Compound; Space group; Theory; Remark; Contribution of open sheets to the total Fermi surface area [%]; Closed hole pockets, proportion of FS area [%]; Se,closed/SFS (area ratio, closed electron pockets to total Fermi surface) [%]
Pd2In3; P-3m1; r2SCAN; not checked against measurements; 72; 15; 13